{"compound": "4H-SiC", "space_group": "P63mc", "system": "Mg on C's site, 4H polytype, quasi-cubic (k) C site, charge +4, Mg relaxed off the site, like an interstitial beside a vacancy, no free-carrier scattering, 1e20 defects/cm³", "method": "PBEsol (partly with r²SCAN force constants) + T-matrix and Boltzmann transport", "remark": "the same calculation in r2SCAN missed its lab check on dopants that give free carriers; the defect's scattering is probably a little low; from a small supercell, whose images affect the defect strongly; rough, as an atom is too loosely held to be harmonic", "mean phonon-defect scattering rate (2 THz) [ns⁻¹]": 68, "mean phonon-defect scattering rate (3 THz) [ns⁻¹]": 7.9, "mean phonon-defect scattering rate (4 THz) [ns⁻¹]": 16, "mean phonon-defect scattering rate (6 THz) [ns⁻¹]": 140, "mean phonon-defect scattering rate (8 THz) [ns⁻¹]": 180, "mean phonon-defect scattering rate (12 THz) [ns⁻¹]": 200}